Calculated properties

## Sc4Rh2PdCu (R-3m)
r2SCAN results
σ_abs/V for a small spherical nanoparticle in water at λ = 400–700 nm: 25 μm²/μm³
σ_abs/V for a small spherical nanoparticle in water at λ = 700–1350 nm: 7.3 μm²/μm³

## MnFe3P4 (Pm)
r2SCAN results
electron occupation of the 3d subshell per manganese atom: 6.0
centroid of the occupied Mn 3d PDOS (EF = 0): -2.56 eV
electron occupation of the 3d subshell per iron atom: 7.0
centroid of the occupied Fe 3d PDOS (EF = 0): -2.41 eV
electron occupation of the 3p subshell per phosphorus atom: 3.6
centroid of the occupied P 3p PDOS (EF = 0): -5.11 eV

## LaMgCuIn (F-43m)
r2SCAN results
single-crystal elastic constant C11: 81.8 GPa
single-crystal elastic constant C12: 45.8 GPa
single-crystal elastic constant C44: 22.3 GPa

## WO(P2O7) (Pnma)
r2SCAN+rVV10 results
hole density-of-states effective mass: 6.2 mₑ
valence band effective density of states Nv at room temperature: 3.8e+20 cm⁻³
VB1–VB2 splitting: 0.00 eV

## ZrAg2 (P6/mmm)
r2SCAN results
unscreened Drude plasma energy: 5.22 eV
unscreened plasma energy (minimum over polarisation directions): 4.74 eV
lowest plasmon frequency: 9.14 eV
plasmonic quality factor −ε1/ε2 at 633 nm: 0.23
solar absorptivity of the opaque material: 38 %
visible light transmittance of a 10 nm film: 16 %

## YTe3 (yttrium tritelluride) (Cmcm)
r2SCAN+rVV10 results
Bader volume averaged over Y sites: 16.2 Å^3
Bader volume averaged over Te sites: 34.6 Å^3

## MnN (F-43m)
r2SCAN results
formation energy from the elements: -0.44 eV atom⁻¹

## In2Hf3Se6 (C2/m)
r2SCAN+rVV10 results
nearest-neighbour Hf–Se distance: 2.68 angstrom
nearest-neighbour In–Se distance: 3.18 angstrom